{"formula": "Zn5CuNi4", "sg": "P4/mmm", "xc": "r2SCAN", "avg. Bader charge (Ni) [e]": -0.24, "avg. Bader charge (Cu) [e]": -0.14, "avg. Bader charge (Zn) [e]": 0.22}
{"formula": "PdNi3TiHf2As4", "sg": "Pm", "xc": "r2SCAN", "avg. Bader charge (Hf) [e]": 1.69, "avg. Bader charge (Ti) [e]": 1.43, "avg. Bader charge (Ni) [e]": -0.20, "avg. Bader charge (Pd) [e]": -0.61, "avg. Bader charge (As) [e]": -0.90}
{"formula": "C32H28MnO10", "sg": "P-1", "xc": "r2SCAN+rVV10", "avg. Bader charge (Mn) [e]": 1.61, "avg. Bader charge (H) [e]": 0.14, "avg. Bader charge (C) [e]": 0.21, "avg. Bader charge (O) [e]": -1.23}
{"formula": "Y6SiS4", "sg": "Cmcm", "xc": "r2SCAN", "avg. Bader charge (Y) [e]": 1.55, "avg. Bader charge (Si) [e]": -2.45, "avg. Bader charge (S) [e]": -1.71}
{"formula": "GaAgKF6", "sg": "C2", "xc": "r2SCAN", "avg. Bader charge (K) [e]": 0.92, "avg. Bader charge (Ag) [e]": 1.27, "avg. Bader charge (Ga) [e]": 2.19, "avg. Bader charge (F) [e]": -0.73}
{"formula": "PaBaCsO4", "sg": "I4mm", "xc": "r2SCAN", "avg. Bader charge (Cs) [e]": 0.81, "avg. Bader charge (Ba) [e]": 1.60, "avg. Bader charge (Pa) [e]": 2.88, "avg. Bader charge (O) [e]": -1.32}
{"formula": "PtP2S6", "sg": "C2", "xc": "r2SCAN+rVV10", "avg. Bader charge (Pt) [e]": 0.53, "avg. Bader charge (P) [e]": 1.25, "avg. Bader charge (S) [e]": -0.50}
{"formula": "chalcopyrite SnBeAs2", "sg": "I-42d", "xc": "r2SCAN", "avg. Bader charge (Be) [e]": 1.57, "avg. Bader charge (Sn) [e]": 0.80, "avg. Bader charge (As) [e]": -1.19}
{"formula": "Al16Pd9La2", "sg": "Immm", "xc": "r2SCAN", "avg. Bader charge (La) [e]": 1.49, "avg. Bader charge (Pd) [e]": -2.98, "avg. Bader charge (Al) [e]": 1.49}
{"formula": "Zn10Au6Pt", "sg": "P-31m", "xc": "r2SCAN", "avg. Bader charge (Pt) [e]": -0.77, "avg. Bader charge (Au) [e]": -0.77, "avg. Bader charge (Zn) [e]": 0.54}
{"formula": "SrMg2Zn", "sg": "Cmcm", "xc": "r2SCAN", "avg. Bader charge (Sr) [e]": 1.25, "avg. Bader charge (Mg) [e]": 0.77, "avg. Bader charge (Zn) [e]": -2.79}
{"formula": "FeK2Cl4", "sg": "P21", "xc": "r2SCAN+U+rVV10", "avg. Bader charge (K) [e]": 0.87, "avg. Bader charge (Fe) [e]": 1.29, "avg. Bader charge (Cl) [e]": -0.76}